Computed values

- process H2O + Ge(OH)(OGeH3)3 → GeH3(OH) + Ge(OH)2(OGeH3)2 in the aqueous phase, 1 molar in pure water, molecules treated as undissociated, explicit solvent omitted: LC-ωPBE-D3(BJ)/SMD//B3LYP-D4 (remark: checked against only a few measurements) Gibbs energy of reaction at 25 °C 1.1 kJ/mol
- process NH2OH + SiH4 → SiH3(ONH2) + H2 in the aqueous phase, 1 molar in pure water, molecules treated as undissociated, explicit solvent omitted: LC-ωPBE-D3(BJ)/SMD//B3LYP-D4 (remark: checked against only a few measurements) Gibbs energy of reaction at 25 °C -39.9 kJ/mol
- the aqueous reaction SiHF2(SiH3) + S(O)2(OH)(OOH) → H2SO4 + SiF2(OH)(SiH3), undissociated molecules at 1 mol/L in pure water, no explicit solvent: ωB97M-V/C-PCM//B3LYP-D4 (remark: checked against only a few measurements) Gibbs energy of reaction at 25 °C -474.1 kJ/mol
- aqueous reaction B(NH2)2(NHB(NH2)2) + H3PO4 → B(NH2)3 + P(O)(OH)2(OB(NH2)2), 1 molar in pure water, molecules treated as undissociated, explicit solvent omitted: ωB97M-V/C-PCM//B3LYP-D4 (remark: checked against only a few measurements) Gibbs energy of reaction at 25 °C -38.7 kJ/mol
- process Si(OH)2(CH3)(OSiH3) + S(O)2(OH)(OOH) → Si(OH)2(OCH3)(OSiH3) + H2SO4 in the aqueous phase, 1 molar in pure water, molecules treated as undissociated, explicit solvent omitted: DLPNO-CCSD(T)/CBS//B3LYP-D4 plus ωB97M-V/SMD solvation (remark: checked against only a few measurements) Gibbs energy of reaction at 25 °C -356.4 kJ/mol
- aqueous reaction H2O + H16Ge10 (SMILES [GeH2]1[GeH]2[GeH2][GeH]3[GeH2][GeH]1[GeH2][GeH]([GeH2]2)[GeH2]3) → H18Ge10O (SMILES [OH][GeH]1[GeH2][GeH]2[GeH2][GeH]([GeH3])[GeH2][GeH]([GeH2]1)[GeH2]2), 1 molar in pure water, molecules treated as undissociated, explicit solvent omitted: ωB97M-V/SMD//B3LYP-D4 (remark: checked against only a few measurements) Gibbs energy of reaction at 25 °C 50.8 kJ/mol, electronic energy of reaction 29.4 kJ/mol
- process H2O2 + GeF(OH)(SiH3)2 → H2O + GeF(OH)(SiH3)(OSiH3) in the aqueous phase, 1 molar in pure water, molecules treated as undissociated, explicit solvent omitted: PBE0-D3(BJ)/SMD//B3LYP-D4 (remark: checked against only a few measurements) Gibbs energy of reaction at 25 °C -433.5 kJ/mol
- the aqueous reaction HCl + ZrF3(NH2) → NH3 + ZrF3Cl, undissociated molecules at 1 mol/L in pure water, no explicit solvent: LC-ωPBE-D3(BJ)/SMD//B3LYP-D4 (remark: checked against only a few measurements) Gibbs energy of reaction at 25 °C -84.7 kJ/mol
- aqueous reaction H2O + C2H8O2Si2 (SMILES O[Si]1(O)C[SiH2]C1) → Si(OH)3(CH2SiH2CH3), 1 molar in pure water, molecules treated as undissociated, explicit solvent omitted: ωB97M-V/SMD//B3LYP-D4 (remark: checked against only a few measurements) Gibbs energy of reaction at 25 °C -151.0 kJ/mol, electronic energy of reaction -186.7 kJ/mol
- the aqueous reaction Si(CH3)2(OSiH3)(CH2CH2CF3) + H2O → Si(OH)(CH3)2(CH2CH2CF3) + SiH3(OH), undissociated molecules at 1 mol/L in pure water, no explicit solvent: ωB97M-V/SMD//B3LYP-D4 (remark: checked against only a few measurements) Gibbs energy of reaction at 25 °C 9.0 kJ/mol, electronic energy of reaction 23.0 kJ/mol
- process H3PO4 + GeF3(NH2) → NH3 + P(O)(OH)2(OGeF3) in the aqueous phase, 1 molar in pure water, molecules treated as undissociated, explicit solvent omitted: ωB97M-V/C-PCM//B3LYP-D4 (remark: checked against only a few measurements) Gibbs energy of reaction at 25 °C 20.7 kJ/mol
- the aqueous reaction SiF3(SiH2CH3) + HF → SiH3(CH3) + SiF4, undissociated molecules at 1 mol/L in pure water, no explicit solvent: ωB97M-V/C-PCM//B3LYP-D4 (remark: checked against only a few measurements) Gibbs energy of reaction at 25 °C -132.8 kJ/mol